Calculated properties

[rev-vdW-DF2] the reaction Al(N(CH3)2)3* → Al(N(CH3)2)2* + N(CH3)2* on Al-terminated NiAl(100): Al–N distance in the transition state, breaking bond = 3.28 Å, ν_imag of the transition state (magnitude, slab frozen) = 73 1/cm, Q_ads^TS (Bader, net) = -1.51 e, ΔE_ZPE‡ for the forward reaction = -0.04 eV
[ωB97M-V/SMD//B3LYP-D4] Si–Si bond cleavage by water in the Si cluster model Si(OH)3-Si(SiH3)3 in the aqueous phase, +3 explicit H2O, pure H2O, associative (remark: this method missed its lab check; in ωB97M-V/SMD it lies below a neighboring minimum, so is no barrier from that side): Gibbs free energy of the first transition state (Si-O bond formation) relative to the separated reactants at 25 °C = 55.0 kJ mol⁻¹
[transition-state theory on RPBE//r2SCAN+rVV10] 3C-SiC(001)-2x1, H-covered except at the site, reaction PH3(g) → PH2* + H* (dissociative adsorption) at the two atoms of one dimer (bare Si and bare Si), 1.52 nm² surface cell (remark: r2SCAN+rVV10 missed its lab check on barriers): lg(r/s⁻¹) per free surface site, gas → TS, 1 Torr, 1100 °C = 2.3, lg(r/s⁻¹) per free surface site, gas → TS, 1 Torr, 1350 °C = 2.4, lg(r/s⁻¹) per free surface site, gas → TS, 1 Torr, 1600 °C = 2.4, log10 of the rate constant in s⁻¹ from the adsorbed state at 1100 °C = 11.4
[binary-encounter-Bethe (BEB) theory on G0W0 levels//ωB97X-D3(BJ)] gaseous Pt(vtms)(CO)2, name: dicarbonyl(vinyltrimethylsilane)platinum (remark: not checked against measurements): total ionisation cross section σ_ion for 10 eV electrons = 0.339 Å², total ionisation cross section σ_ion for 12 eV electrons = 1.90 Å², total ionisation cross section σ_ion for 15 eV electrons = 5.12 Å², total ionisation cross section σ_ion for 20 eV electrons = 12.0 Å², total ionisation cross section σ_ion for 30 eV electrons = 22.0 Å², total ionisation cross section σ_ion for 50 eV electrons = 29.9 Å²
[r2SCAN+rVV10] wurtzite-structured Zn0.67Mg0.33O(0001) thin film with zirconium (0001) top and bottom electrodes shorted together, thickness: 8 cation planes, alloy ordering: zigzag chains of the minority cation, electrodes: hcp Zr strained to the film, domain state: single (remark: not checked against measurements): mean cation–anion relative polar displacement along the plane normal in the bulk = 0.61 Å
[r2SCAN+rVV10] amorphous HfO2 with 6.7 OH per nm², band of the bend of OH bonded to two Hf (the 2nd highest in wavenumber of 5 such; one mode per cell) at the reacting site after the step O-H* + O-HfCl3* → (O)2HfCl2* + HCl (earlier: HfCl4 binds at O-H and loses Cl as HCl), 1.2 nm² cell (remark: not checked against measurements; one small patch, and a learned potential made the glass; the product may have lower forms): infrared band strength per cell for out-of-plane polarisation = 1.9 km/mol
[r²SCAN] α-Al2O3 in R-3c, C on O's site, net spin 0 μB at charge +6 and 1 μB at charge +5, in a metastable form at charge +5 (remark: it has rearranged away from the named sites; one charge is never the lowest (negative U); the same atoms are lower as another defect; an unsure charge correction; such values missed their lab check): ΔE_rel at q = +6, initial geometry q = +5 = 1.75 eV, electron–phonon coupling strength (Huang–Rhys factor) in charge state +6, from the geometry of charge state +5 = 38, effective phonon energy ħΩ in charge state +6, along the +6/+5 configuration coordinate = 39 meV, ΔE_rel at q = +5, initial geometry q = +6 = 1.84 eV, electron–phonon coupling strength (Huang–Rhys factor) in charge state +5, from the geometry of charge state +6 = 38, effective phonon energy ħΩ in charge state +5, along the +6/+5 configuration coordinate = 43 meV
[HSE06 on r2SCAN geometries] amorphous 4:2:3 indium-gallium-zinc oxide, O atom (bonded to 3 In and 1 Ga; 2.76 Å from the defect) at an O vacancy with one H 3.5 Å away (charge -1; as H on metal; the missing O was bonded to 3 In and 1 Zn; the metals nearest to the vacant site are In at 1.9 Å, In at 2.2 Å, In at 2.2 Å, In at 2.4 Å and Zn at 2.9 Å) (remark: such values missed their lab check; a learned potential made the glass; it may ionize in a larger cell; metals trap two of the electrons, and in HSE06 such forms are almost never as stable as charge +1): ¹⁷O quadrupolar coupling constant C_Q = 2.15 MHz